{"compound": "rhombohedral HgZnSeTe", "space_group": "R3m, No. 160", "method": "PET-OMat-S (machine-learned potential)", "isotropic shear modulus μ (Hill approximation) [GPa]": 17.72, "VRH-averaged elastic modulus E [GPa]": 46.51, "C11 [GPa]": 68.13, "C12 [GPa]": 28.40, "C13 [GPa]": 24.98, "C33 [GPa]": 78.50}
{"compound": "triclinic C₁₂H₈N₂O₄", "space_group": "P1̄, No. 2", "system": "under 4 GPa pressure", "method": "HSE06+D3", "maximum first-shell bond length around nitrogen [Å]": 1.336, "relative volume change [%]": -14.80}
{"compound": "PbH4", "space_group": "C2/c", "system": "at 2 GPa", "method": "HSE06+D3", "calculated band-gap energy [eV]": 4.68}
{"compound": "trigonal ordered GaSe₀.₆₂₅S₀.₃₇₅", "space_group": "P3m1, No. 156", "system": "-1% equibiaxial strain in (0001)", "method": "r2SCAN+D3(BJ)", "remark": "doubtful", "c lattice constant [Å]": 31.84, "perpendicular strain ε⊥ along the (0001) normal [%]": 0.394}